First-principles data

| crystal | space group | method | result |
|---|---|---|---|
| V4Co2C | Fd-3m, No. 227 | r2SCAN | nearest neighbours (V–C) 2.03 Å; nearest neighbours (V–Co) 2.35 Å |
| Cd2InPaO6 | R3, No. 146 | r2SCAN | electron density of states mass 0.49 m_e; effective density of conduction states at 300 K 8.5e+18 per cm³; distance to the next conduction band 0.73 eV; hole mass 1.3 m_e; hole density of states mass 3.7 m_e; effective density of valence states at 300 K 1.8e+20 per cm³ |
| Ir3Zn4 | P6_3/m, No. 176 | r2SCAN | colour CIELAB (L*) 82; colour CIELAB (a*) -1; colour CIELAB (b*) 4; colour CIELAB (C*) 4 |
| pseudobrookite Ga2TiO5 | - | r2SCAN | elastic constant (C11) 323 GPa; elastic constant (C12) 183 GPa; elastic constant (C13) 172 GPa; elastic constant (C22) 303 GPa; elastic constant (C23) 87.6 GPa; elastic constant (C33) 252 GPa |
| Ir2ZnAl | P4/mmm, No. 123 | r2SCAN | volume 13.4 Å³/atom |
| Sc4ZrIn3 | I4/mmm, No. 139 | r2SCAN | reflectance (450 nm) 44 %; reflectance (550 nm) 53 %; reflectance (633 nm) 54 %; reflectance (650 nm) 53 % |
| MgInGaO4 | R3m, No. 160 | r2SCAN | r2SCAN gap without the coupling 2.76 eV |
| HfCrGe | P-62m, No. 189 | r2SCAN | nearest neighbours (Cr–Ge) 2.49 Å; nearest neighbours (Hf–Ge) 2.76 Å |